First-principles data

r2SCAN+rVV10 predicts that a-Al-Hf-Zr-O (cation ratio Al:Hf:Zr = 42:33:25) (remark: a learned potential made the glass) has a density of 6.189 g/cc, an elastic modulus of 152 GPa, an avg. CN of cations of 5.76, an average bond length of 2.018 Å and a formation energy per atom of -3.51 eV atom⁻¹.
a learned potential predicts that a-Si16.8Al10.8Sc7.5Y2.2O58.9N3.8 has a density of 2.953 g/cc, a total atom concentration of 77.49 atoms/nm³ and a cation coordination number (average) of 4.574.
r2SCAN+rVV10 predicts that a-Zr-La-Si-Al-O (cation ratio Zr:La:Si:Al = 36:26:26:12) (remark: a learned potential made the glass) has a density of 4.758 g/cc, an elastic modulus of 98.0 GPa, an avg. CN of cations of 5.74, an average bond length of 2.135 Å and a formation energy per atom of -3.47 eV atom⁻¹.
r2SCAN+rVV10 predicts that amorphous Al48Zr35La17 oxynitride with 39% N (remark: a learned potential made the glass) has a density of 4.708 g/cc, an elastic modulus of 136 GPa, an avg. CN of cations of 5.22, an average bond length of 2.119 Å and a formation energy per atom of -2.65 eV atom⁻¹.